Relaxed structures from a DFT study of an O vacancy near the interface of amorphous ZrO2 on amorphous SiO2

They can include metastable forms and reference structures, such as a clean host or a free molecule. Learned potentials proposed many of the starting structures, and made any amorphous part.

A periodic cell (O299Si70Zr80, charge +1, net moment 1 μB), relaxed in HSE06:
449
Lattice="11 11 0 -11 11 0 0 0 24.5741" pbc="T T T"
O 7.023 14.698 0.102
Zr -2.959 7.381 0.172
Zr -7.695 10.813 0.179
Zr 3.298 10.787 0.166
Si 7.958 13.366 0.21
Zr -2.918 18.387 0.22
Si -3.088 13.471 0.281
O -4.054 14.794 0.284
O 1.234 3.229 0.564
O 1.201 14.299 0.619
O 0.736 19.758 0.57
Zr -6.679 7.64 0.918
Zr 4.521 7.764 0.931
O -4.065 12.325 0.935
O 6.979 12.251 0.918
O 1.426 7.73 0.998
O -1.734 2.781 1.113
O -1.747 13.865 1.13
Zr -0.441 4.527 1.178
O -4.759 8.039 1.236
O -9.364 11.304 1.203
Zr -0.392 15.656 1.196
O 1.711 11.075 1.331
O 6.35 8.103 1.424
O -1.952 8.827 1.368
O -1.977 19.739 1.448
Zr -0.198 21.445 1.416
Zr -3.789 10.112 1.473
Zr 7.261 10.121 1.542
Zr -0.267 10.534 1.491
O -2.245 16.865 1.542
O -2.255 5.977 1.655
O 3.638 9.292 1.815
O -7.601 9.279 1.926
O -7.047 11.916 1.876
O 3.974 11.916 1.867
O 8.977 11.163 2.032
O -2.085 11.251 1.964
Zr -8.819 13.069 2.145
Zr 2.195 13.054 2.099
O 0.704 5.625 2.327
O 0.678 16.847 2.345
O 3.687 6.659 2.374
O 3.47 17.71 2.506
O -6.852 14.399 2.575
O 4.121 14.384 2.603
O 0.1 12.309 2.711
Zr -5.37 12.979 2.739
Zr 5.624 12.974 2.76
O 0.128 1.332 2.856
O 0.177 9.092 2.863
O -5.169 10.803 2.949
Zr 1.646 7.529 3.038
O 5.829 10.822 2.965
O 7.357 14.018 3.007
O 0.215 20.139 3.028
O -3.628 14.025 3.053
Zr -1.755 1.886 3.182
Zr -1.771 12.937 3.168
O -1.205 4.082 3.266
Zr -3.103 4.98 3.299
O -3.463 9.117 3.288
O -1.178 15.132 3.278
Zr -3.081 16 3.262
Zr 1.674 18.656 3.282
Zr -1.678 8.215 3.359
O 7.592 9.224 3.41
O 1.481 3.34 3.525
Zr -7.26 10.445 3.536
Zr 3.685 10.424 3.505
O 1.453 14.359 3.489
Zr -1.639 19.316 3.495
Zr 4.064 5.104 3.729
O -5.011 5.514 3.724
Zr 4.025 16.104 3.743
O -4.969 16.534 3.716
O 2.497 11.984 3.942
O -8.493 11.949 3.965
O -0.069 7.057 4.322
O 2.776 8.703 4.326
Zr 0.416 4.943 4.37
O -2.656 6.659 4.443
O -2.788 11.594 4.401
Zr 0.413 15.98 4.399
O -2.626 17.681 4.394
O 2.257 5.921 4.532
O -8.234 8.751 4.543
O 8.198 11.621 4.459
O -0.04 18.108 4.471
O 2.232 16.959 4.636
O -5.669 12.676 4.667
O 5.378 12.682 4.705
Zr -4.283 10.072 4.88
Zr 6.645 10.167 4.921
Zr 1.176 1.957 5.138
Zr 1.2 12.99 5.142
O -0.944 2.319 5.247
O -6.273 10.145 5.247
O 4.631 10.177 5.234
O -0.941 13.32 5.202
O -1.689 9.069 5.265
O -7.068 14.874 5.395
O 3.911 14.881 5.401
O -1.646 20.081 5.407
O -3.344 4.403 5.518
O 6.157 8.206 5.507
O -3.337 15.435 5.511
O -4.802 8.158 5.552
O 4.518 6.287 5.651
O 0.327 11.149 5.729
O 4.502 17.294 5.678
Zr -4.432 6.212 5.825
O -10.679 11.14 5.769
Zr -4.418 17.262 5.77
O 1.317 3.885 5.912
O 1.312 14.899 5.909
O -0.794 5.287 6.053
Zr -1.756 11.339 6.117
O -0.793 16.29 6.086
Zr -1.16 7.29 6.202
Zr -6.835 8.375 6.242
Zr 4.117 8.364 6.172
Zr 9.242 11.331 6.167
Zr -1.116 18.3 6.313
Zr -6.493 13.197 6.43
Zr 4.508 13.211 6.443
Zr -1.918 14.626 6.643
Zr -1.901 3.618 6.658
Zr 2.799 5.128 6.662
O -3.659 10.64 6.728
O -8.522 12.621 6.723
O 2.478 12.641 6.719
Zr 2.806 16.154 6.694
O 7.326 10.648 6.769
O -2.88 6.769 7.161
O 0.463 8.011 7.171
O -2.563 12.815 7.216
O -2.905 17.789 7.152
O 0.517 19.025 7.238
Zr 0.866 10.047 7.272
O 8.43 12.819 7.255
Zr 0.893 21.067 7.317
O -8.159 9.701 7.431
O 2.814 9.695 7.37
O 3.127 7.015 7.482
O -6.066 11.537 7.629
O 4.924 11.541 7.617
O 3.205 18.007 7.583
O -5.017 13.854 7.68
O 5.973 13.862 7.701
O -1.146 10.328 7.824
O 5.088 8.7 7.945
O 9.869 10.332 7.868
O 3.483 3.666 8.018
O -5.873 8.726 8
O 3.476 14.671 8.033
O 0.079 3.005 8.143
O 1.291 5.465 8.133
O 0.076 14.013 8.129
O 1.294 16.494 8.135
O -5.122 5.752 8.178
O -5.138 16.756 8.191
Zr -4.179 11.941 8.31
Zr 6.806 11.955 8.34
O -2.149 15.246 8.546
Zr 1.883 2.228 8.649
O -2.139 4.24 8.566
Zr 1.87 13.223 8.655
O -10 11.407 8.811
O 0.995 11.389 8.77
Zr 1.678 7.37 8.875
Zr 1.71 18.385 8.93
Zr 4.026 10.326 9.027
Zr -3.156 6.026 9.072
Zr -6.944 10.335 9.07
Zr -3.172 17.029 9.061
Zr -5.836 14.98 9.343
Zr -0.135 15.61 9.347
Zr -0.131 4.599 9.367
O -1.164 6.461 9.417
Zr -6.068 7.35 9.444
Zr 4.929 7.359 9.425
Zr 5.157 14.976 9.366
O -1.173 17.479 9.386
O -7.586 12.279 9.643
O 3.4 12.269 9.631
O 3.202 8.478 9.717
O 0.438 8.89 9.685
O -4.881 10.427 9.705
O 6.082 10.407 9.69
O -2.533 12.089 9.731
O 0.451 19.906 9.722
O -7.776 8.491 9.77
Zr -0.843 10.763 9.816
O 8.453 12.085 9.761
O -4.038 7.584 9.922
O 6.952 7.589 9.918
Zr 10.152 10.769 9.852
O 3.814 5.776 10.02
O 3.823 16.772 10.056
O -4.979 13.192 10.156
O 6.009 13.187 10.167
O -4.075 4.602 10.295
O -4.07 15.604 10.289
O 1.432 3.518 10.433
O 1.419 14.521 10.417
O 1.116 6.24 10.608
O 1.106 17.243 10.628
Zr -2.993 13.866 10.697
Zr 8.011 13.872 10.715
O -1.893 9.26 10.787
O 9.084 9.259 10.785
O -1.129 3.68 11.019
O -1.141 14.706 10.997
Zr -0.554 7.639 11.053
Zr -3.911 9.342 11.121
Zr 7.067 9.349 11.118
O -6.954 14.634 11.127
O 4.027 14.619 11.138
Zr -0.561 18.651 11.051
O -0.115 0.916 11.226
O -0.098 11.932 11.171
O -5.856 8.323 11.434
O 5.12 8.317 11.427
O -7.085 10.571 11.429
O 3.883 10.56 11.408
Zr 2.64 5.062 11.56
Zr 4.204 12.64 11.556
Zr -6.766 12.658 11.554
Zr 2.632 16.048 11.594
O -2.024 6.621 12.046
Zr 0.29 2.605 12.076
Zr 0.258 13.616 12.052
O -2.017 17.654 12.07
O -3.622 10.863 12.299
O 7.343 10.882 12.285
Si -6.781 9.293 12.367
Si 4.191 9.29 12.352
O -8.584 12.904 12.526
O 2.389 12.902 12.527
O -3.05 13.38 12.568
O 7.906 13.401 12.584
O 0.408 7.773 12.74
O 0.403 18.88 12.724
O -5.489 12.573 13.034
O 5.472 12.568 13.043
O 3.499 5.904 13.13
O -3.719 8.185 13.139
O 0.979 4.322 13.199
O 7.275 8.224 13.152
O -8.012 8.681 13.22
O 2.947 8.693 13.193
Si -3.934 12.162 13.193
Si 7.03 12.172 13.194
O 1.02 15.332 13.163
O 3.5 16.89 13.162
Si -2.594 7.027 13.476
Si -2.58 18.087 13.495
O -5.745 9.733 13.57
O 5.223 9.741 13.556
O 0.345 1.824 13.926
O 0.295 12.859 13.905
Si -9.108 12.425 14.018
Si 1.837 12.434 14.01
O -8.89 10.867 14.194
O 2.003 10.866 14.161
O -3.291 5.844 14.322
Si 0.079 7.569 14.297
Si -4.807 8.647 14.303
Si 6.168 8.674 14.305
O -3.273 16.908 14.346
Si 0.098 18.635 14.28
O -1.524 7.776 14.44
O -1.364 15.185 14.414
O -1.505 18.842 14.449
O -1.384 4.145 14.53
Si 4.315 6.058 14.509
Si 2.314 9.357 14.544
Si 4.319 17.045 14.54
O -5.627 7.296 14.566
O 5.352 7.32 14.566
Si -8.618 9.351 14.581
Si 0.23 15.59 14.599
Si 0.216 4.551 14.65
O -3.514 11.882 14.725
O 7.465 11.887 14.719
O -5.937 15.637 14.752
O 5.028 15.607 14.8
O 0.439 17.169 14.822
O 0.419 6.128 14.904
O 0.968 8.658 15.076
O -8.217 13.207 15.093
O 2.71 13.202 15.108
O 1.014 19.678 15.091
Si -2.593 15.788 15.303
Si -2.642 4.774 15.36
O -3.927 9.352 15.461
O 7.029 9.379 15.477
O -7.572 9.3 15.818
O 3.36 9.334 15.775
O 3.435 6.31 15.865
Si -3.401 10.841 15.932
Si 7.628 10.852 15.925
O -3.787 14.854 15.91
O 3.467 17.335 15.907
O 0.668 3.848 16.034
O 7.165 14.828 15.961
O 0.635 14.915 16.011
Si -5.404 14.965 16.13
Si 5.544 14.925 16.182
O 9.152 10.907 16.49
O -6.069 13.525 16.465
O 4.832 13.498 16.517
O -1.964 5.525 16.619
O -1.919 10.94 16.592
Si -7.606 13.039 16.574
Si 3.277 13.044 16.61
O -1.841 16.455 16.565
O 0.279 1.412 17.088
O -4.389 11.263 17.128
O -7.848 11.54 17.083
O 2.957 11.547 17.104
O 0.143 12.527 17.094
O 6.73 11.318 17.176
Si 0.872 2.926 17.337
Si 4.143 6.254 17.327
Si -7.655 9.97 17.289
Si 3.268 9.983 17.251
Si 0.766 14.021 17.346
O -5.938 15.908 17.358
O 5.029 15.873 17.411
Si 4.2 17.275 17.359
O 2.476 2.917 17.582
O -5.651 7.396 17.573
O 5.2 7.449 17.597
O 2.368 13.953 17.604
Si 9.965 11.656 17.682
Si -1.107 11.732 17.753
O 4.658 9.937 17.992
Si -2.143 16.78 18.104
Si -2.099 5.765 18.199
O 2.284 9.093 18.178
O -8.722 9.153 18.189
O -6.329 9.84 18.151
O -3.441 17.675 18.174
Si -4.872 10.412 18.392
Si 6.094 10.459 18.363
O 3.018 6.495 18.468
O -3.41 6.575 18.53
O 9.114 12.82 18.455
O 3.108 17.592 18.51
O -1.97 12.858 18.577
O 0.15 3.449 18.697
O -0.84 6.619 18.726
Si 6.389 7.601 18.677
O -3.974 9.097 18.698
O 6.942 9.119 18.694
O 0.003 14.564 18.689
O -0.904 17.573 18.735
Si -4.582 7.593 18.77
O 10.314 10.574 18.838
O -0.656 10.669 18.889
O -2.462 15.424 18.914
O -2.276 4.364 18.969
Si 2.542 7.871 19.217
Si 2.538 18.938 19.241
Si -1.333 3.111 19.276
Si -1.473 14.224 19.312
O -4.892 11.362 19.666
O 5.958 11.363 19.669
O 1.155 18.578 19.916
O 1.2 7.568 20.009
Si -0.363 7.265 20.118
Si -0.38 18.225 20.1
O 5.93 7.135 20.167
O -5.187 7.248 20.231
O 3.634 8.332 20.344
Si 9.826 10.192 20.334
Si -1.073 10.268 20.401
O -7.478 8.418 20.451
O -1.109 8.658 20.491
O -1.177 19.586 20.476
O 8.345 10.739 20.653
O -2.514 10.88 20.807
O -1.381 2.868 20.89
Si 6.958 11.505 20.903
Si -3.966 11.567 20.946
O -1.556 14.138 20.948
O 7.149 13.079 21.098
O -3.926 13.161 21.137
Si 4.737 7.508 21.187
O -0.625 6.177 21.3
Si -6.355 7.601 21.284
O -0.532 17.149 21.311
O 0.029 10.919 21.414
O 10.812 10.892 21.408
O 3.993 6.157 21.728
Si -2.673 2.854 21.871
Si -2.847 14.04 21.937
O 3.921 17.283 21.878
O -3.221 4.327 22.231
O -4.733 10.938 22.211
O 6.229 10.879 22.198
O 5.386 8.374 22.421
O -3.55 15.448 22.379
O -5.659 8.486 22.475
O 0.889 1.864 22.808
Si 0.569 11.425 22.843
O 0.872 13.042 22.826
O 0.968 18.544 22.846
O 2.408 4.128 22.901
Si -0.439 6.453 22.882
Si -10.655 11.324 22.858
O 5.183 15.254 22.907
Si -0.347 17.557 22.867
Si 3.607 5.222 22.989
O 1.03 7.179 22.963
O 2.577 15.17 23.013
O -9.347 10.292 23.145
Si 3.866 16.186 23.078
Si 6.117 9.629 23.177
Si -4.897 9.711 23.211
O 8.53 13.061 23.285
O -2.554 13.238 23.331
O -1.666 18.337 23.333
Si -4.325 4.633 23.382
O -1.556 7.455 23.402
O -6.091 15.362 23.367
Si -4.546 15.744 23.639
Si 1.919 2.765 23.682
Si 1.926 13.886 23.748
O -4.204 6.157 23.817
Si 1.533 19.716 23.774
O -0.456 5.18 23.895
O 2.993 8.854 23.902
O -0.203 16.341 23.93
O -3.515 9.342 23.966
O 7.483 9.285 23.968
Si 2.034 7.57 24.121
O -7.871 8.665 24.079
O -0.298 10.87 24.069
O 10.383 11.036 24.094
O -7.88 12.771 24.117
O -4.536 17.272 24.132
O 3.239 6.351 24.171
O 3.016 12.817 24.306
O 5.229 10.068 24.478
O -5.736 10.235 24.521
O 3.914 16.983 24.472

A periodic cell (O299Si70Zr80), relaxed in HSE06:
449
Lattice="11 11 0 -11 11 0 0 0 24.5741" pbc="T T T"
O -3.983 14.706 0.099
Zr -3.071 7.372 0.21
Zr -7.622 10.809 0.209
Zr 3.247 10.896 0.196
Si 8 13.348 0.222
O 7.064 14.684 0.162
Zr -2.976 18.406 0.154
Si -2.964 13.452 0.255
O 1.393 3.213 0.534
O 1.139 14.406 0.645
O 0.806 19.844 0.611
Zr 4.273 7.738 0.824
O 7.019 12.236 0.935
Zr -6.718 7.603 0.952
O -3.907 12.324 1
O -1.671 2.738 1.099
O 0.968 8.234 1.067
Zr -0.191 4.375 1.215
O 6.184 8.045 1.213
O -4.833 8.122 1.185
O -9.29 11.389 1.238
O -1.693 13.937 1.159
Zr -0.409 15.765 1.231
O -1.901 8.823 1.297
O 1.533 11.294 1.305
Zr -3.673 10.192 1.445
Zr -0.151 10.173 1.4
O -2.023 19.746 1.441
Zr -0.138 21.531 1.447
Zr 7.24 10.101 1.522
O -2.302 16.921 1.582
O -1.79 11.263 1.807
O -2.455 6.3 1.91
O -7.523 9.329 1.946
O 3.399 9.338 1.87
O -6.933 11.936 1.891
O 3.95 11.928 1.91
O 8.995 11.143 2.056
Zr 2.255 13.216 2.122
Zr -8.657 13.127 2.152
O 0.678 5.768 2.284
O 3.47 6.745 2.43
O 0.635 17 2.375
O -6.83 14.423 2.575
O 4.192 14.389 2.552
O 3.42 17.732 2.559
Zr -5.291 13.013 2.78
Zr 5.645 12.965 2.765
O 0.134 1.348 2.929
O -5.057 10.842 2.967
O 5.807 10.811 2.967
O 7.375 14.007 3.008
O 0.187 20.195 3.039
Zr 1.603 7.651 3.12
O 0.048 9.208 3.108
O 0.273 12.725 3.065
Zr -1.674 12.958 3.125
O -3.577 14.067 3.087
Zr -1.783 1.884 3.178
O -1.215 4.137 3.192
O -3.445 9.083 3.18
Zr -1.76 8.059 3.268
O -1.144 15.214 3.306
Zr -3.087 16.048 3.298
Zr 1.657 18.743 3.329
O 1.441 3.438 3.389
Zr -3.182 4.99 3.355
O 7.495 9.136 3.355
Zr -1.676 19.33 3.448
Zr 3.673 10.476 3.514
O 1.772 14.703 3.484
Zr -7.163 10.502 3.554
Zr 4.017 5.17 3.713
O -5.005 16.549 3.729
O -5.101 5.436 3.759
Zr 3.874 16.041 3.751
O -8.431 12.024 3.96
O 2.566 12.084 3.981
O -0.127 7.081 4.343
O -2.702 11.56 4.307
Zr 0.359 4.999 4.353
O 2.688 8.768 4.439
O 8.151 11.604 4.439
Zr 0.402 16.102 4.422
O -2.631 17.71 4.433
O -2.724 6.622 4.535
O -0.068 18.207 4.507
O 2.188 5.972 4.579
O -8.23 8.863 4.563
O -5.711 12.713 4.663
O 5.362 12.707 4.707
O 2.189 17.087 4.732
Zr -4.166 9.964 4.87
Zr 6.646 10.114 4.908
Zr 1.114 1.971 5.038
Zr 1.146 13.064 5.062
O -1.008 2.336 5.218
O -6.166 10.125 5.232
O 4.642 10.17 5.24
O -1.91 9.017 5.271
O -1.009 13.383 5.261
O 3.864 3.9 5.36
O 3.873 14.902 5.448
O -1.759 20.139 5.366
O -3.385 4.367 5.545
O 6.132 8.185 5.543
O 4.46 6.302 5.635
O -4.805 8.102 5.558
O -3.356 15.474 5.552
O -10.726 11.168 5.698
O 0.285 11.213 5.684
O 4.45 17.308 5.716
O 1.256 3.871 5.838
Zr -4.467 17.246 5.829
Zr -4.5 6.151 5.878
O 1.25 14.936 5.904
O -0.841 5.299 6.043
Zr -1.789 11.439 6.104
O -0.815 16.381 6.122
Zr -1.258 7.327 6.201
Zr -6.834 8.387 6.233
Zr 4.087 8.381 6.184
Zr 9.193 11.341 6.15
Zr -1.175 18.384 6.314
Zr -6.567 13.22 6.413
Zr 4.452 13.188 6.429
Zr 2.736 5.152 6.628
Zr -1.91 3.626 6.67
O -3.676 10.707 6.696
O -8.595 12.615 6.689
O 2.424 12.65 6.713
Zr -1.906 14.685 6.662
Zr 2.771 16.187 6.729
O 7.291 10.65 6.772
O 0.407 8.062 7.14
O -2.931 6.738 7.202
Zr -10.087 10.133 7.238
Zr 0.839 10.096 7.201
O -2.627 12.888 7.217
O -2.932 17.827 7.18
O 0.488 19.095 7.237
O 8.398 12.825 7.255
O -8.159 9.714 7.413
O 2.771 9.68 7.4
O 3.12 7.009 7.503
O 4.875 11.532 7.627
O -6.112 11.56 7.609
O 3.202 18.03 7.632
O 5.916 13.849 7.7
O -5.091 13.881 7.665
O 9.881 10.329 7.831
O -1.163 10.369 7.779
O 3.422 3.675 7.99
O -5.883 8.742 7.996
O 5.054 8.717 7.961
O 0.062 3.028 8.136
O 1.231 5.503 8.093
O 3.424 14.681 8.061
O 1.257 16.542 8.146
O -5.152 16.77 8.149
O -5.159 5.732 8.183
O 0.055 14.053 8.155
Zr -4.226 11.982 8.286
Zr 6.766 11.95 8.33
Zr 1.858 2.233 8.627
O -2.159 4.23 8.59
Zr 1.842 13.227 8.636
O -2.167 15.254 8.6
O 0.962 11.396 8.742
Zr 1.63 7.411 8.831
O -10.009 11.403 8.782
Zr 1.665 18.434 8.925
Zr 3.985 10.325 9.044
Zr -3.183 6.015 9.1
Zr -6.965 10.354 9.062
Zr -3.189 17.047 9.071
Zr -5.873 14.991 9.335
Zr -0.145 4.617 9.37
O -1.193 6.466 9.429
Zr -6.113 7.356 9.43
Zr 4.894 7.361 9.423
Zr 5.126 14.966 9.367
Zr -0.145 15.638 9.386
O -1.198 17.498 9.427
O -7.607 12.297 9.646
O 3.36 12.268 9.644
O 3.168 8.466 9.734
O 0.405 8.912 9.68
O 6.048 10.412 9.702
O -4.908 10.452 9.685
O -2.557 12.107 9.702
O 8.425 12.061 9.747
O -7.806 8.521 9.771
Zr 10.144 10.738 9.824
Zr -0.866 10.773 9.78
O 0.422 19.92 9.78
O -4.081 7.58 9.918
O 6.919 7.592 9.924
O 3.826 5.753 10.02
O -4.998 13.209 10.14
O 3.813 16.771 10.078
O 5.984 13.178 10.168
O -4.101 4.584 10.303
O -4.116 15.62 10.278
O 1.421 3.534 10.419
O 1.406 14.54 10.442
O 1.109 6.261 10.586
O 1.094 17.263 10.636
O -1.924 9.259 10.746
Zr -2.99 13.893 10.653
Zr 8.003 13.857 10.693
O 9.06 9.247 10.789
O -1.139 3.673 11.017
Zr -0.562 7.66 11.043
O -1.143 14.718 11.024
Zr -3.938 9.351 11.087
Zr 7.045 9.352 11.115
O -0.127 11.941 11.148
O -6.977 14.633 11.142
Zr -0.57 18.65 11.097
O -0.124 0.916 11.179
O 4.011 14.615 11.152
O -5.881 8.335 11.428
O 5.101 8.31 11.428
O -7.093 10.587 11.44
O 3.856 10.552 11.424
Zr 4.2 12.637 11.549
Zr 2.626 5.066 11.566
Zr -6.756 12.664 11.558
Zr 2.62 16.055 11.594
Zr 0.285 2.592 12.047
O -2.003 6.619 12.063
Zr 0.255 13.605 12.059
O -2.005 17.621 12.113
O -3.621 10.861 12.266
O 7.34 10.873 12.294
Si -6.787 9.308 12.373
Si 4.181 9.281 12.36
O -8.588 12.88 12.526
O 2.382 12.893 12.526
O -3.031 13.381 12.524
O 7.898 13.394 12.566
O 0.408 7.847 12.723
O 0.412 18.848 12.769
O -5.46 12.577 13.034
O 5.465 12.561 13.042
O -3.725 8.178 13.111
O 7.288 8.206 13.148
O 0.998 4.324 13.159
O 3.487 5.876 13.162
O -8.009 8.699 13.239
O 2.958 8.666 13.22
Si -3.901 12.164 13.165
Si 7.024 12.17 13.189
O 0.982 15.329 13.188
O 3.49 16.899 13.167
Si -2.579 7.053 13.48
Si -2.577 18.069 13.528
O -5.734 9.744 13.565
O 5.227 9.73 13.553
O 0.325 1.833 13.903
O 0.311 12.836 13.917
Si -9.13 12.418 14.013
Si 1.854 12.412 14.011
O 2.026 10.845 14.167
O -8.943 10.859 14.218
Si 0.087 7.605 14.275
Si -4.794 8.654 14.286
Si 6.173 8.657 14.291
Si 0.104 18.612 14.326
O -3.259 5.894 14.37
O -1.512 7.824 14.431
O -3.278 16.9 14.388
O -1.369 4.166 14.478
Si 4.327 6.035 14.528
O 5.362 7.3 14.534
O -1.376 15.178 14.531
Si 4.32 17.064 14.536
O -1.501 18.83 14.482
Si 0.23 4.568 14.604
O -5.631 7.318 14.578
Si 2.334 9.341 14.568
Si -8.615 9.354 14.608
Si 0.225 15.572 14.638
O -3.41 11.86 14.676
O 7.461 11.893 14.718
O 0.429 6.147 14.837
O -5.941 15.606 14.781
O 5.065 15.643 14.783
O 0.426 17.148 14.889
O 0.982 8.655 15.097
O 2.77 13.144 15.102
O -8.25 13.203 15.095
O 1.036 19.648 15.132
Si -2.587 4.796 15.361
O -3.874 9.339 15.424
Si -2.623 15.794 15.381
O 7.038 9.366 15.457
O -7.544 9.328 15.826
O 3.378 9.309 15.801
O 3.514 6.322 15.919
Si -3.298 10.816 15.884
Si 7.596 10.848 15.918
O -3.803 14.812 15.937
O 3.451 17.33 15.898
O -3.789 3.867 15.961
O 0.677 3.883 15.998
O 0.688 14.863 16.016
Si -5.421 14.907 16.153
Si 5.592 14.968 16.16
O 9.101 10.916 16.529
O -6.111 13.472 16.475
O 4.927 13.521 16.466
O -1.846 5.47 16.631
O -1.813 10.871 16.556
Si -7.663 13.027 16.587
Si 3.397 13.016 16.581
O -1.965 16.519 16.663
O 0.207 1.47 17.059
O -4.286 11.253 17.067
O 6.638 11.281 17.137
O -7.961 11.535 17.094
O 3.171 11.527 17.138
O 0.29 12.428 17.067
Si 0.824 2.971 17.315
Si 3.328 9.942 17.286
Si -7.629 9.985 17.307
Si 0.884 13.939 17.319
Si 4.282 6.252 17.354
O -5.934 15.826 17.401
O 5.052 15.905 17.388
Si 4.147 17.261 17.366
O 5.485 7.318 17.544
O 2.424 2.928 17.583
O 2.485 13.919 17.569
O -5.803 7.463 17.656
Si -0.97 11.63 17.725
Si 9.926 11.695 17.692
O 4.702 9.738 18.05
Si -2.145 5.76 18.185
O -8.635 9.099 18.205
O 2.275 9.121 18.206
O -6.29 10.002 18.159
O -3.512 6.546 18.274
Si -4.782 10.436 18.346
Si -2.058 16.722 18.251
Si 6.118 10.385 18.356
O 3.218 6.599 18.514
O -1.82 12.767 18.54
O 9.059 12.847 18.465
O 3.031 17.494 18.517
O 0.072 3.51 18.658
Si -4.609 7.577 18.743
O -3.973 9.065 18.658
O 7.066 9.106 18.652
O 0.171 14.461 18.681
O -3.307 17.59 18.668
O -0.965 6.632 18.827
Si 6.489 7.595 18.78
O -0.75 17.508 18.757
O -0.518 10.572 18.869
O 10.338 10.648 18.857
O -2.37 4.384 18.988
O -2.272 15.306 18.984
Si -1.394 3.147 19.276
Si 2.574 7.903 19.25
Si -1.282 14.094 19.315
Si 2.586 18.884 19.262
O 5.984 11.307 19.649
O -4.644 11.4 19.594
O 1.233 7.403 19.929
O 1.213 18.631 20.004
Si -0.325 18.248 20.12
Si -0.322 7.194 20.186
O 5.838 7.328 20.235
O -5.069 7.19 20.251
Si 9.858 10.225 20.348
O -7.361 8.334 20.422
Si -0.843 10.234 20.429
O -1.141 19.616 20.421
O 3.528 8.447 20.455
O -0.944 8.631 20.602
O 8.374 10.758 20.683
O -2.286 10.846 20.837
O -1.418 2.916 20.893
Si -3.755 11.504 20.908
Si 6.965 11.499 20.895
O -1.254 13.915 20.938
O 7.133 13.081 21.067
O -3.687 13.08 21.166
Si -6.26 7.532 21.299
Si 4.644 7.612 21.279
O -0.533 6.103 21.377
O 0.319 10.868 21.376
O 10.85 10.909 21.433
O -0.53 17.223 21.361
O 3.932 6.25 21.775
Si -2.716 2.868 21.87
Si -2.531 13.873 21.94
O 4.007 17.218 21.893
O -4.602 10.825 22.084
O 6.214 10.904 22.186
O -3.303 4.32 22.262
O -3.131 15.33 22.285
O -5.603 8.441 22.496
O 5.288 8.443 22.539
Si 1.231 11.237 22.694
O 1.027 1.889 22.779
O 2.629 4.122 22.937
Si -10.574 11.367 22.862
O -5.786 15.28 22.882
Si -0.359 17.675 22.907
O 1.02 18.575 22.892
Si 3.877 5.195 23.011
Si -0.443 6.391 22.97
O 0.888 12.869 22.999
O 2.504 15.155 22.987
O 5.122 15.168 23.027
O 0.931 7.267 23.14
Si 3.819 16.14 23.108
Si -4.846 9.707 23.181
Si 6.048 9.711 23.226
O -9.283 10.317 23.155
O 8.512 13.061 23.271
O -1.688 7.27 23.419
O -2.331 13.086 23.368
Si -4.298 15.646 23.374
O -1.6 18.567 23.357
Si -4.381 4.587 23.452
Si 2.099 2.761 23.64
O 0.432 9.909 23.826
Si 1.872 13.897 23.811
O -4.204 17.171 23.791
Si 1.58 19.757 23.802
O -4.319 6.106 23.913
O -0.407 5.116 23.989
O 2.891 8.848 24.012
O -3.474 9.355 23.978
O 7.433 9.376 23.996
O -0.28 16.455 23.971
Si 1.313 8.495 24.081
O -7.821 8.682 24.107
O 10.473 11.133 24.117
O -7.74 12.746 24.107
O 3.862 6.075 24.359
O -5.673 10.368 24.422
O 5.151 10.217 24.488
O 3.039 13.003 24.507
O 3.808 16.963 24.489
